First-principles data

r²SCAN+rVV10 predicts that a surface Hf atom (bonded to 6 O, and to O of the adsorbate; 1.9 Å below the adsorbate-free surface's top heavy atom) beside reacted acetylacetone (enol) (split into C5H7O2 (on Hf) and H (on O)) on hydroxylated m-HfO2(-111) termination (per nm²: 2.3 terminal OH, 2.3 μ-OH, 2.3 H2O) (surface concentration Γ = 0.76 nm⁻²) (remark: other products may be lower) has a shortest bond length Hf-O of 2.00 Å, a longest bond length Hf-O of 2.37 Å and a bond length Hf-O (to the adsorbate) of 2.13 Å.